Calculated properties

[rev-vdW-DF2] dissociation step H2* → 2H* on the Si-terminated t-MoSi2(112) surface (remark: this method missed its lab check): activation barrier relative to the adsorbed reactant = 0.70 eV, apparent activation energy relative to the gas-phase reactant = 0.64 eV
[ωB97M-V/C-PCM//B3LYP-D4] the aqueous cleavage of the Ge-Si bond of GeHF2-SiH3 (a cluster model of SiGe) by F⁻, 3 further explicit waters, etchant at 1 mol/L, associative path (remark: this method missed its lab check): ΔG_TS4 relative to the sum of the isolated reactants (transfer of 2 H, T = 25 °C) = 120.3 kJ mol⁻¹, Gibbs energy ΔG of the post-reactive complex relative to the reactants at infinite separation (25 °C) = -39.5 kJ mol⁻¹
[r²SCAN] ZrO2 (monoclinic, P21/c) with an overall Al cation-site occupancy of 12.5%, a compensating O-site vacancy fraction of 3.12% and dopants filling in sequence consecutive cation planes parallel to the polar phase's ac plane, stress-free, Zr28Al4O62 cell (remark: not checked against measurements; the monoclinic phase is strongly distorted): tr(ε∞)/3 = 4.58
[transition-state theory on optB88-vdW//r2SCAN+rVV10] adsorbate-free Si0.5Ge0.5(100) with p(2×2) dimer buckling, SiH3Cl adsorbed, 1.22 nm² cell, gas at 10 Pa (remark: not checked against measurements; one random arrangement of the alloy): log10 θ_mol,eq (fractional, non-reactive) at 250 °C = -7.0
[optB88-vdW//rev-vdW-DF2] the reaction H2O* + Cl* → HCl* + OH* on Ru(0001) (remark: the same calculation in rev-vdW-DF2 missed its lab check; only an estimate, as no saddle converged; the top lies below the separated reactants or products): ETS − EIS, with the reactants adsorbed separately as the initial state = 1.42 eV
[RPBE + defect scattering theory] Re2Al (I4/mmm, #139), off-center O on the Al site (remark: not checked against measurements): orientationally averaged specific residual resistivity (dilute limit) = 25.4 μΩ cm per at.%
[r2SCAN+rVV10] zinc blende Al0.83Sc0.17N with La on 2.08% of the cation sites, stress-free, one quasi-random Al39Sc8LaN48 cell (remark: not checked against measurements): relative energy (wurtzite phase = 0) = 74.8 meV per formula unit
[r2SCAN+rVV10//rev-vdW-DF2] (001) hafnium monosilicide surface (Pnma, #62), outer planes as cut: Hf/Si/Si/Hf at depths of 0.0/0.1/1.2/1.3 Å, axes: 6.9 × 3.8 × 5.2 Å (remark: not checked against measurements): WF = 3.9 eV
[r2SCAN+rVV10] clean, distorted cubic TaN(100) surface, C atom (in C4F6; bonded to 2 F and 2 C; one of 2 alike) of reacted octafluorocyclobutane (split into C4F6 (on Ta) and 2 × F (on Ta)), coverage 0.65 per nm² (remark: the thin slab distorts; the surface is metastable, as it has a lower form; other products may be lower): minimum bond distance r_min(C–F) = 1.34 Å, longest C-F bond distance = 1.39 Å, shortest C-C bond distance = 1.49 Å, maximum C–C bond length = 1.57 Å, height h above the top non-H atom of the adsorbate-free slab = 2.9 Å
[r2SCAN+rVV10] a-HfO2 slab with 6.7 surface OH per nm², reaction O-H* + HfCl4 → O-HfCl3* + HCl at a full inhibitor layer of bis(dimethylamino)dimethylsilane (bound by SiMe2(NMe2)2 + H* → SiC4H12N* + C2H7N; 1.7 per nm²), less one molecule per cell,, 1.19 nm² cell (remark: not checked against measurements; one patch of a glass that a learned potential made): reaction energy between isolated reactants and isolated products = -1.19 eV
[GGA-PBEsol] Ru monomer on Ta(110) with a quarter of the first-layer atoms replaced by Cu (remark: the same calculation in r2SCAN+rVV10 missed its lab check on metal adatoms; the added element's arrangement is assumed): adsorption energy relative to the free atom (negative = bound) = -7.396 eV
[r2SCAN+rVV10+SOC] Pt substituting for Mo in free-standing monolayer 2H-MoTe2 (remark: such values missed their lab check): (0/−1) acceptor level above the valence band = 0.73 eV, (0/−1) acceptor level below the conduction band = 0.31 eV, position of the 0/-1 defect transition level relative to E_vac = -4.22 eV, (−1/−2) double acceptor level above the valence band = 1.28 eV, (−1/−2) double acceptor level below the conduction band = -0.24 eV, position of the -1/-2 defect transition level relative to E_vac = -3.66 eV